First-principles data

Na3LiGa4Si8O24 (space group P2)
functional: r²SCAN with independent particles and HSE06's gap
Abbe coefficient: 74.9
spread in the absorption edge across light polarizations: 0.53 eV
electronic contribution to the relative permittivity at the independent-particle level: 2.75
theoretical maximum solar cell efficiency for a film 500 nm thick: 0.0 %
optical absorption coefficient α at 589 nm: 0.00 per μm

hexagonal lanthanum oxide
functional: r²SCAN with independent particles and HSE06's gap
Abbe coefficient: 38.2
spread in the absorption edge across light polarizations: 0.17 eV
electronic contribution to the relative permittivity at the independent-particle level: 4.15
theoretical maximum solar cell efficiency for a film 500 nm thick: 0.0 %
optical absorption coefficient α at 589 nm: 0.00 per μm
expt.: electronic permittivity = 4 (from refractive index squared)

CaSi2O5 (space group Pbam, #55)
functional: r²SCAN with independent particles and HSE06's gap
Abbe coefficient: 83.5
spread in the absorption edge across light polarizations: 0.24 eV
electronic contribution to the relative permittivity at the independent-particle level: 3.07
theoretical maximum solar cell efficiency for a film 500 nm thick: 0.0 %
optical absorption coefficient α at 589 nm: 0.00 per μm

Mg3SeS2 (space group Immm, #71)
functional: an independent-particle absorption spectrum (r²SCAN+rVV10, shifted to G0W0's gap)
Abbe coefficient: 30.2
independent-particle birefringence Δn in the long-wavelength limit: 0.001
spread in the absorption edge across light polarizations: 0.18 eV
static refractive index in the independent-particle approximation: 2.19
electronic contribution to the relative permittivity at the independent-particle level: 4.79
calculated blueshift of the optical absorption onset from the electronic band gap: 1.19 eV

scheelite-type CaMoO4 (space group I41/a)
functional: r²SCAN with independent particles and HSE06's gap
Abbe coefficient: 31.2
spread in the absorption edge across light polarizations: 0.15 eV
electronic contribution to the relative permittivity at the independent-particle level: 4.10
theoretical maximum solar cell efficiency for a film 500 nm thick: 0.0 %
optical absorption coefficient α at 589 nm: 0.00 per μm

ScGaN2 (space group Pna2_1, #33)
functional: r²SCAN with independent particles and HSE06's gap
Abbe coefficient: 23.7
spread in the absorption edge across light polarizations: 0.20 eV
electronic contribution to the relative permittivity at the independent-particle level: 5.41
theoretical maximum solar cell efficiency for a film 500 nm thick: 0.0 %
optical absorption coefficient α at 589 nm: 0.00 per μm

Ba2Sr2CaTi5O15 (space group Pm, #6)
functional: r²SCAN with independent particles and HSE06's gap
Abbe coefficient: 22.6
spread in the absorption edge across light polarizations: 0.53 eV
electronic contribution to the relative permittivity at the independent-particle level: 4.79
theoretical maximum solar cell efficiency for a film 500 nm thick: 0.0 %
optical absorption coefficient α at 589 nm: 0.00 per μm

Mg3CdSe4 (space group P-43m, #215)
functional: r²SCAN+rVV10 with independent particles and HSE06's gap
Abbe coefficient: 13.8

CaMo2O4 (space group Fd-3m, #227)
functional: r²SCAN+U with independent particles and r²SCAN+U's gap
Abbe coefficient: 23.3
electronic contribution to the relative permittivity at the independent-particle level: 4.43
optical absorption coefficient α at 589 nm: 0.00 per μm
theoretical maximum solar cell efficiency for a film 50 nm thick: 0.2 %

In3GaO6 (space group R-3, #148)
functional: r²SCAN+rVV10 with independent particles and HSE06's gap
Abbe coefficient: 26.0
spread in the absorption edge across light polarizations: 0.09 eV
electronic contribution to the relative permittivity at the independent-particle level: 3.88
theoretical maximum solar cell efficiency for a film 500 nm thick: 0.9 %
optical absorption coefficient α at 589 nm: 0.00 per μm

Mg3MoO6 (space group R3)
functional: an independent-particle absorption spectrum (r²SCAN, shifted to HSE06's gap)
Abbe coefficient: 16.6
independent-particle birefringence Δn in the long-wavelength limit: 0.025
spread in the absorption edge across light polarizations: 0.03 eV
static refractive index in the independent-particle approximation: 2.11
electronic contribution to the relative permittivity at the independent-particle level: 4.47
theoretical maximum solar cell efficiency for a film 50 nm thick: 0.0 %